Al(CH3)BrCl adsorbate on Al3Ti(110), Al-terminated by detailed balance with unit sticking on RPBE//rev-vdW-DF2 (remark: the same calculation in rev-vdW-DF2 missed its lab check on binding energies) → log10(kd/s⁻¹) for desorption at 200 °C 7.7, log10(kd/s⁻¹) for desorption at 300 °C 9.3, log10(kd/s⁻¹) for desorption at 400 °C 10.4
loss of one I atom from adsorbed SiHI2 to the surface, forming SiHI* and I*, on Si-terminated TaSi2(10-12) by r2SCAN+rVV10//rev-vdW-DF2 (remark: not checked against measurements; the surface itself rearranges) → reaction energy relative to isolated adsorbed species, without coadsorbate interactions -0.91 eV
an extra K atom in phosphosilicate glass with one P to eight Si, charge +1, Fermi level at mid-gap, mean over cells' lowest sites by DD-PBE0 on r2SCAN geometries (remark: not checked against measurements; the glass is a bond-switching model) → E_sol vs. isolated K atom -3.81 eV
cubic Au (gold) (Fm-3m), coherent twin boundary on (111) by LDA on r2SCAN geometries (remark: not checked against measurements) → fault energy per unit area 15.5 mJ/m²
dissociation of adsorbed NHNH into adsorbed NHN and H on W(110) by r2SCAN+rVV10//rev-vdW-DF2 (remark: not checked against measurements) → reaction energy relative to isolated adsorbed species, without coadsorbate interactions -0.61 eV
α-Al2O3 (R-3c), La on Al's site, charge +1, spin 1/2, about C1 symmetry, nucleus: O with 4 Al at 1.88 to 2.22 Å and 1 O at 2.08 Å, with the most spin by HSE06 → ¹⁷O A_iso -60.4 MHz, uniaxial hyperfine constant b of the oxygen-17 nucleus (A∥ = a + 2b) -83.4 MHz, oxygen-17 quadrupole coupling constant (QCC) -8.23 MHz, η_EFG 0.40, spin density integrated over the atom's Voronoi cell 0.505 electrons, s-orbital spin population in the atom's PAW sphere 0.011 electrons
otherwise hydrogen-terminated Si(110) surface, reaction PH3(g) → PH2* + H* (dissociative adsorption) at two bonded surface atoms (bare Ge and bare Ge), surface cell area 1.25 nm² by transition-state theory on HSE06-D3(BJ)//r2SCAN+rVV10 (remark: r2SCAN+rVV10 missed its lab check on barriers) → log10 k_ads→TS (k in s⁻¹) at 800 °C 8.6, log10 k_ads→TS (k in s⁻¹) at 1000 °C 9.2
low-density a-InGaZnO4 (ρ = 5.24 g/cm³), O atom (bonded to 1 In and 2 Ga; 3.46 Å from the defect) at interstitial H (charge +1; as a hydroxyl; nearest metals Ga at 2.5 Å, Zn at 2.7 Å, In at 2.9 Å, Ga at 3.0 Å and In at 3.0 Å) by r²SCAN (remark: not checked against measurements; a learned potential made the glass; without the cell's charged background, about 0.2 eV higher per unit of positive charge; with the core hole its sign may differ) → initial-state ΔBE(O 1s) vs. the O mean in the defect-free film 0.29 eV, initial-state oxygen 1s core-electron binding energy minus that of the same atom without the defect 0.35 eV
gaseous NbO(OH)3⁻, doublet, anion of: trihydroxooxoniobium by ωB97X-D3(BJ) → Hirshfeld charge on Nb 0.64 e, q_Hirshfeld(terminal O on central Nb) -0.56 e, Hirshfeld charge of the least positive hydroxo (OH) ligand -0.37 e, maximum OH ligand charge (Hirshfeld) -0.33 e, Hirshfeld spin population ρ_spin(Nb) 0.85, Hirshfeld spin population of the monatomic O ligand on the central Nb 0.00
OH- and H-passivated Si(100)-(2×1) with one of each on every dimer and the OH groups lined up on a single side of the row, full inhibitor layer of butanethiol (bound by BuSH + OH* → C4H9S* + H2O), 1.18 nm² supercell, coverage of 3.4 molecules/nm² by rev-vdW-DF2//r2SCAN+rVV10 (remark: r2SCAN+rVV10 missed its lab check on layers' densities and losses; this layer may not form) → mean reaction energy, ΔE_rxn, per molecule -0.19 eV, ΔE for re-adding the most weakly bound molecule to the layer -0.14 eV
dangling bond of Ge3≡Ge• type near the Ge(001)/GeO2 interface, 1.5 Å into the Ge from interface 2, total charge 0, reaction: Ge-H → H in one of that atom's back bonds by HSE06 + transition-state theory with a kT/h prefactor (remark: one path at one site in one model; the bonds that change differ from those named; not checked against measurements) → log10(kf/s⁻¹) with zero-point energy correction at 125 °C -0.2, log10(kf/s⁻¹) with zero-point energy correction at 400 °C 5.4, log10 k_−1 (k_−1 in s⁻¹, reverse step, ZPE-corrected) at 125 °C 7.9, log10 k_−1 (k_−1 in s⁻¹, reverse step, ZPE-corrected) at 400 °C 10.2
lone Mo atom on a substrate-free pristine hexagonal bilayer SiO2 membrane by r2SCAN+rVV10 (remark: this method missed its lab check) → adsorption energy at the most stable site, relative to the isolated atom (positive = bound) 0.20 eV, transition-state energy for penetration relative to the free atom 1.06 eV, energy of the Mo atom at its global minimum site, bulk Mo as reference 5.80 eV, energy change on moving one Mo atom from the bulk to the transition state for crossing the sheet 7.05 eV
nonstoichiometric perovskite SrHfO3 missing 1 Sr and 1 O per 8-formula-unit supercell, lowest-energy configuration found, zero stress, space group Pm, pseudocubic axes with a ≤ b ≤ c by PBEsol (remark: the same calculation in r2SCAN+rVV10 missed its lab check) → frequency of the a-polarised soft phonon 224 cm⁻¹, frequency of the soft mode polarized along b 238 cm⁻¹, soft-mode frequency ωs in the c direction 200 cm⁻¹, proportion of the ionic dielectric response along a arising from the soft phonon 0.13, ratio of the soft-mode dielectric strength to the ionic permittivity along b 0.13, relative contribution of the soft mode to the lattice dielectric constant along c 0.14
3C-silicon carbide, F on the C site, 3C polytype, charge +2, spin 1/2, about C3v symmetry, nucleus: Si with 3 C at 1.81 to 1.82 Å, with the most spin, mean of 3 alike by PBEsol on HSE06 geometries (remark: probably depends on the cell's size) → spin density integrated over the atom's Voronoi cell 0.076 electrons
amorphous Ga-Zn oxide (Ga:Zn = 1:5), O atom (bonded to 4 Zn; 3.25 Å from the defect) at an O vacancy (charge 0; the missing O was bonded to 4 Zn; nearest metals Zn at 1.6 Å, Zn at 1.7 Å, Zn at 1.7 Å, Zn at 1.9 Å and Zn at 3.7 Å) by r²SCAN (remark: such values missed their lab check; a learned potential made the glass) → electric quadrupole coupling constant C_Q of the O-17 nucleus 4.62 MHz, quadrupolar asymmetry 0.54
gaseous C6H6O3P (SMILES [O]P(=O)(O)c1ccccc1) by ωB97M-V//ωB97X-D3(BJ) (remark: not checked against measurements) → adiabatic EA 4.23 eV
the reaction SiClN(C(CH3)(NCH3))(CH3)* → SiN(C(CH3)(NCH3))(CH3)* + Cl* on Si-terminated MnP-type RhSi(011) (axes b < a < c) by harmonic transition-state theory on rev-vdW-DF2 (remark: this method missed its lab check on barriers; the saddle has no imaginary mode on a rigid slab) → log10 of the rate constant of the forward reaction in s⁻¹ at 200 °C 9.7, log10 of the rate constant of the forward reaction in s⁻¹ at 300 °C 10.1, log10 of the rate constant of the forward reaction in s⁻¹ at 400 °C 10.5, base-10 logarithm of the per-site reverse rate constant in s⁻¹ at 300 °C and unit coverages 9.3
reaction NbH3Cp2* + H* → NbH3(Cp)* + CpH* on Si-terminated NbSi2(10-12) by harmonic transition-state theory on rev-vdW-DF2 (remark: this method missed its lab check on barriers; the surface itself rearranges; the saddle is only one stage's, and another may be higher; the barrier may be far too high, as the path may not begin at the reactant's lowest pose; DFT didn't follow the whole path) → base-10 logarithm of the per-site reverse rate constant in s⁻¹ at 300 °C and unit coverages -11.0
HfO2 in the tetragonal P42/nmc phase with 12.5% tellurium substitution on the cation sublattice, fully relaxed Hf28Te4O64 supercell, one special quasi-random structure by HSE06 (remark: the same calculation in r2SCAN+rVV10 missed its lab check; the tetragonal cell is distorted, and is tetragonal only on average) → average low-frequency dielectric constant at constant strain 34.3, lowest eigenvalue of the clamped static dielectric tensor 21.4, intermediate principal value of the clamped static dielectric tensor 33.8, maximum principal value of the clamped static dielectric tensor (constant strain) 47.7
N2H4(ads) on Ir(111) (1.9 CH3C5H4/nm² preadsorbed), 1.61 nm² surface supercell by optB88-vdW//rev-vdW-DF2 (remark: the same calculation in rev-vdW-DF2 missed its lab check on clean surfaces; the clean surface's cell may differ in width) → change in adsorption energy relative to the clean surface (positive = weaker binding) 0.39 eV
Ru(0001)-(2×2) with 0.25 ML of O in hcp sites, C atom (bonded to 2 H and 2 C; one of 2 alike) of intact adsorbed trimethyl(pyrrolidino)silane, adsorbate coverage of 0.99 per nm² by r2SCAN on r2SCAN+rVV10 geometries → ground-state Bader charge of C 0.01 e, net Bader charge of the core-ionized carbon atom, core-hole charge included -1.06 e, Bader electrons gained by the adsorbate upon core-hole creation (overestimates the charge transfer) 0.37
Al(111) bearing 3.6 terrace I per nm², etch step *AlI + *I → AlI2(g) (the Al is an adatom, and takes I from the terrace), surface unit cell of 1.10 nm² by r2SCAN+rVV10 (remark: not checked against measurements; another form of the site takes a further ligand with no barrier; other bonds change too; the open-shell product is less sure; the saddle may be that of another motion) → Ea,overall (largest rise from any state to a later one, incl. desorption) 2.52 eV
(010) surface of NiSi (indexed in Pnma with b as the shortest axis), initially clean, following adsorption of 21.3 hydrogen atoms per nm², removal of one surface atom as Ni(g), surface unit cell of 1.13 nm² by rev-vdW-DF2//r2SCAN+rVV10 (remark: not checked against measurements; a rebuilt layer, which a real surface needn't reach; an upper bound; the starting surface has a lower form) → removal energy at the easiest site found, with any ligands taken from the surface 5.86 eV
Si dangling bond (backed by two Si and one O) with B in place of the Si near the interface of La-doped HfO2/SiO2 on Si(001), 0.4 Å into the silicon from its lower (001) interface with SiO2 (interface 4) by HSE06 (remark: one site in one model; not checked against measurements) → passivation reaction energy (negative if exothermic) exchanging atoms with α-rhombohedral B and Si (Fermi level at mid-gap of Si) -0.15 eV